At the SevenNet-l3i5 (machine-learned potential) level, MoCrAl (I4mm) (remark: without LO-TO splitting) shows a highest zone-center phonon of 319 cm-1.
According to PBEsol, CaMgO4 (P21/c, monoclinic) (remark: without LO-TO splitting) has a highest zone-center phonon of 894 cm-1.
According to PET-OMat-S (machine-learned potential), Ta3Ge4Si2 (C2) (remark: without LO-TO splitting) has a highest zone-center phonon of 361 cm-1.
According to PBEsol, Cd3Th (P63/mmc, hexagonal) (remark: without LO-TO splitting) has a highest zone-center phonon of 150 cm-1.
At the EAM (force field) level, Fe2PdPt (Pmmm, orthorhombic) (remark: without LO-TO splitting) shows a highest zone-center phonon of 244 cm-1.
According to SevenNet-l3i5 (machine-learned potential), AlGaNP (P3m1, trigonal) (remark: without LO-TO splitting) has a highest zone-center phonon of 697 cm-1.
According to PBE, AlN5Sc4 (C2/m, monoclinic) (remark: without LO-TO splitting) has a highest zone-center phonon of 640 cm-1.
According to PET-MAD-S 1.6 (machine-learned potential), Al2NbRu3 (P-3m1, trigonal) (remark: without LO-TO splitting) has a highest zone-center phonon of 312 cm-1.